DFT results

PBEsol gives PdTiGe in F-43m a bulk modulus B0 of 150 GPa. PBEsol gives Sc4As3Se in Pm-3m an enthalpy of formation of -1.52 eV/atom. v2-sregTM gives Rh2MoMg in P4/mmm (remark: doubtful) a Fermi-surface average of vF of 4.920 10⁵ m/s. HSE06 predicts that HfTa2 in P6/mmm (remark: without LO-TO splitting) has a highest phonon wavenumber at q = 0 (without LO–TO splitting) of 157 cm⁻¹. GW (G0W0@HSE06) predicts that Li2SiS3 in Cmc2_1 (at a pressure of 4 GPa) has a calculated bandgap energy of 5.15 eV. N12 gives Cs2Rb6TeSe3 in Fmm2 a calculated bandgap energy of 1.75 eV. mBJ predicts that CuBa2O2F in R-3m has a calculated bandgap energy of 2.91 eV. HSE06 predicts that GaCuBe2Te4 in I-42m has a calculated direct band gap of 2.310 eV and a directionally averaged hole effective mass (harmonic mean) of 0.260 mₑ. SevenNet-l3i5+D3(BJ) (machine-learned potential) predicts that NbSrNO2 in I4cm (-0.5% [110] uniaxial strain) has a mean atomic volume of 13.4 A^3/atom. PBEsol predicts that SnPbIn2Rb2 in P4mm (under +1.8% shear between [001] and [110]) has a wavenumber of the lowest-lying optical phonon at the Brillouin zone centre (negative if imaginary) of 31.41 cm⁻¹. PET-OMat-S+D3(BJ) (machine-learned potential) predicts that Mg2BaSeS2 in Immm (-3% [001] uniaxial strain) has a ΔE vs. the undeformed cell of 6.154 meV per atom and an applied uniaxial stress (σ > 0 for tension) of -2.826 GPa. r2SCAN predicts that ZrSc3 in Pm-3m (remark: doubtful) has a Fermi-surface average of vF of 1.860 10⁵ m/s.